r2SCAN+rVV10 run on Ge(111), with one H on each top Ge atom, etch step (*Ge)3GeCl + H2O(g) → (*Ge)2GeCl(OH) + *GeH (H2O breaking the Ge-Ge back bond), 1.25 nm² cell finished: difference in zero-point energy between the transition state and the adsorbed state (TS minus adsorbed) = -0.13 eV, ZPE(TS) − ZPE(separated reactants) = -0.07 eV, zero-point vibrational energy correction to the adsorption energy before reaction = 0.05 eV, zero-point contribution to the reaction energy, referenced to the separated reactants and taken to the product = 0.00 eV
r2SCAN+rVV10 run on fluorinated In2O3(111) surface of the bixbyite phase at a F coverage of 3.4 nm⁻², ligand transfer F* + SiCl3(CH3) → Cl* + SiFCl2(CH3), which hands Cl to a top In atom (originally bonded to 3 O and 3 F), 1.78 nm² cell (remark: the reagent may bind far more strongly at the surface's O) finished: difference in zero-point energy between the transition state and the adsorbed state (TS minus adsorbed) = 0.01 eV, zero-point vibrational energy correction to the adsorption energy before reaction = 0.02 eV
r2SCAN+rVV10 run on β-Ga2O3 (010), clean surface, ligand transfer O* + BF3 → O-BF2* + F*, which hands F to a top Ga atom (originally bonded to 3 O), 1.37 nm² cell (remark: the surface is metastable, as it has a lower form) finished: difference in zero-point energy between the transition state and the adsorbed state (TS minus adsorbed) = -0.02 eV, ZPE(TS) − ZPE(separated reactants) = 0.02 eV, zero-point vibrational energy correction to the adsorption energy before reaction = 0.05 eV, zero-point contribution to the reaction energy, referenced to the separated reactants and taken to the product = 0.03 eV
r2SCAN+rVV10 run on (111) surface of CaF2, ligand transfer F* + HBr → Br* + HF, which hands Br to a top Ca atom (originally bonded to 7 F), 1.52 nm² cell (remark: the saddle covers only a later part of the step) finished: ΔE_ZPE for the forward barrier, taken from the beginning of the path = 0.03 eV, ZPE(TS) − ZPE(separated reactants) = 0.09 eV
r2SCAN+rVV10 run on clean Ge(001)-2×1, reaction P (second layer) + Ge (top layer) → P (top layer) + Ge (second layer) (direct exchange between the top two layers; the two bonded atoms swap places directly, with no adatom or vacancy to help), 2.56 nm² cell (remark: its electronic state is in doubt; the reference surface relaxed to a lower form) finished: zero-point correction to the activation barrier = -0.03 eV
r2SCAN+rVV10 run on hydroxylated monoclinic ZrO2 (-111) with a bridging OH density of 4.5 nm⁻², reaction O-H* + Zr(OMe)4 → O-Zr(OMe)3* + MeOH (first ligand exchange), 1.33 nm² cell finished: vibrational zero-point contribution to the energy barrier from the adsorbed state = -0.08 eV, ΔZPE‡ relative to the separated reactants = -0.07 eV, ΔE_ZPE of reaction, separated products minus separated reactants = -0.01 eV
r2SCAN+rVV10 run on clean bixbyite Sc2O3(111), ligand transfer O* + SO2Cl2 → O-SO2Cl* + Cl*, which hands Cl to a top Sc atom (originally bonded to 5 O), 1.67 nm² cell finished: difference in zero-point energy between the transition state and the adsorbed state (TS minus adsorbed) = 0.00 eV, ZPE(TS) − ZPE(separated reactants) = 0.03 eV, zero-point vibrational energy correction to the adsorption energy before reaction = 0.02 eV
r2SCAN+rVV10 run on clean (001) surface of silicon with 2×1 periodicity, reaction C (second layer) + Si (top layer) → C (top layer) + Si (second layer) (direct exchange between the top two layers; the two bonded atoms swap places directly, with no adatom or vacancy to help), 2.36 nm² cell (remark: a bare dimer is flat rather than buckled in some state; a structure isn't fully relaxed; its electronic state is in doubt; the reference surface relaxed to a lower form) finished: zero-point correction to the activation barrier = -0.02 eV
r2SCAN+rVV10 run on clean GaAs(110), reaction AsH2C(CH3)3(g) → AsHC(CH3)3* + H* (dissociative adsorption; AsHC(CH3)3 goes to the Ga atom and H to the As atom) at two bonded surface atoms (bare Ga and bare As), 1.35 nm² cell finished: ZPE shift of the forward reaction barrier, from the adsorbed state = -0.10 eV, zero-point correction to ETS, with the separated reactants as the zero of energy = -0.08 eV, ΔE_ZPE of adsorption, prior to reaction = 0.02 eV, ΔE_ZPE of the product state, referenced to the separated reactants = 0.00 eV
r2SCAN+rVV10 run on clean Si(111)-(2×2) adatom reconstruction, reaction H2S(g) → SH* + H* (dissociative adsorption; SH goes to the Si adatom and H to the Si rest atom) at an adatom and the nearest rest atom (bare Si and bare Si), 1.54 nm² cell finished: ZPE shift of the forward reaction barrier, from the adsorbed state = -0.03 eV, zero-point correction to ETS, with the separated reactants as the zero of energy = 0.03 eV, ΔE_ZPE of adsorption, prior to reaction = 0.06 eV, ΔE_ZPE of the product state, referenced to the separated reactants = 0.08 eV
r2SCAN+rVV10 run on amorphous Ta2O5 with a surface OH concentration of 4.7 × 10¹⁴ cm⁻², etch step *Ta + *OH + HF(g) → *Ta-F + H2O(g) (HF turning OH into H2O), at a site with one Ta that starts bonded to O at 1.90, O at 1.90, O at 1.90, O at 2.04, O at 2.09 and O at 2.10 Å, 1.27 nm² cell (remark: one patch of a glass that a learned potential made; other bonds change too; the saddle covers only a later part of the step; the surface is metastable, as it has a lower form) finished: zero-point energy term ΔZPE in the reaction barrier from the adsorbed state = -0.03 eV
r2SCAN+rVV10 run on α-cristobalite SiO2(101) with 4.9 single silanols per nm², reaction O-H* + SiMe3(NHSiMe3) + MeNH2 → O-SiMe3* + SiMe3(NH2) + MeNH2 (first ligand exchange), 1.63 nm² cell (remark: the saddle covers only a later part of the step) finished: vibrational zero-point contribution to the energy barrier from the adsorbed state = 0.03 eV, ΔZPE‡ relative to the separated reactants = 0.06 eV
r2SCAN+rVV10 run on otherwise clean AlAs(110), reaction H2(g) + Cl* → H* + HCl(g) (exchange with a surface group; the molecule's H atom bonds to the surface group's Cl atom, and the rest of the molecule stays on the surface) at a surface Al atom, a neighbouring As bears H, 1.36 nm² cell (remark: the saddle covers only part of the step) finished: ZPE shift of the forward reaction barrier, from the adsorbed state = -0.03 eV, zero-point correction to ETS, with the separated reactants as the zero of energy = 0.04 eV
r2SCAN+rVV10 run on hydroxylated monoclinic-phase HfO2(-111) at 2.3 terminal plus 2.3 bridging OH per nm², reaction OH* + MeOH → OMe* + H2O (surface group's replacement), 1.31 nm² cell finished: vibrational zero-point contribution to the energy barrier from the adsorbed state = -0.01 eV, ΔZPE‡ relative to the separated reactants = 0.06 eV, ΔE_ZPE for reactant adsorption before reaction = 0.07 eV, ΔE_ZPE of reaction, separated products minus separated reactants = -0.04 eV
r2SCAN+rVV10 run on bare GaN(10-10), reaction TiCl4 → TiCl3* + Cl* (dissociative adsorption), 0.99 nm² cell (remark: other bonds change too; the saddle covers only a later part of the step) finished: zero-point correction to the activation barrier (from the start of the path) = -0.01 eV, ΔZPE‡ relative to the separated reactants = 0.00 eV